1. monoclinic HfO2 in P21/c, C on O's site next to C on O's site, charge -1, at a 4-fold site of O and a 3-fold site of O, C1 symmetry: PBEsol at r²SCAN's lattice bond length C-C (at the defect) 1.466 Å
2. monoclinic Ga$_2$O$_3$, $\mathrm{C_{O}}$-$\mathrm{C_{O}}$ complex, charge -2, at a 3-fold site of O, Ci but nearly C2h symmetry: HSE06 at r²SCAN's lattice bond length C-C (at the defect) 1.573 Å
3. 4H-SiC in P63mc, interstitial C next to interstitial N, 4H polytype, charge +1, Cs symmetry: PBEsol at r²SCAN's lattice bond length C-C (the shortest at the defect) 1.351 Å, bond length N-C (at the defect) 1.423 Å
4. clean Cu(111) surface, C atom (bonded to 2 C and S) of intact adsorbed PhSH, 1.14 nm⁻² coverage: r²SCAN+rVV10 bond length C-C 1.40 Å, bond length C-S 1.78 Å, height above the adsorbate-free surface's top heavy atom 2.8 Å